Calculated properties

Calculations on ZnCaBaTe3 (space group #63) with vdW-DF-cx (remark: doubtful: it includes the strain energy of another functional's geometry) yield an energy of formation of -1.30 eV per atom. Calculations on Sr2SBr2 (space group #166) with r2SCAN+D3(BJ) (remark: without LO-TO splitting) yield a top optical phonon of 233 cm⁻¹. Calculations on ZrSe2 (space group #12) with r²SCAN yield a mean distance from the Se site to its 3 nearest neighbours of 2.687 Å. With GGA-PBEsol, we obtain for HfSc3Ta4Ga4 (space group I4mm) an energy of formation of -0.38 eV per atom. With HSE, we obtain for GeSi13 (space group #160) (remark: doubtful: it includes the strain energy of another functional's geometry) an energy of formation of 0.00 eV per atom. Calculations on ZnPt3VNb (space group #139) with r2SCAN+SOC yield a volume of 14.8 Å³ per atom. Calculations on MgHgBeTe3 (space group #44) with MACE-MPA-0 (machine-learned potential) yield a volume of 31.0 Å³ per atom. With LDA (VWN), we obtain for InSrO3 (space group #221) a calculated band gap of 0.00 eV.